Simulation summary

near-interface V_N plus O for SiO2 on Si3N4, 0.7 Å into the a-Si3N4 from interface 1 | HISS (remark: one site in one model; the same calculation in HSE06 missed its lab check) | Et − Ev (+1/-1), a-Si3N4: 3.89 eV
V_N near the a-Al2O3/a-Si3N4 interface, site in the amorphous Si3N4 film, 5.2 Å off interface 2, CN = 3 (Si) | TASK (remark: one site in one model; a metastable level in HSE06; not converged with the cell's size; the same calculation in HSE06 missed its lab check) | Et − Ev (-2/-3), a-Si3N4: 1.84 eV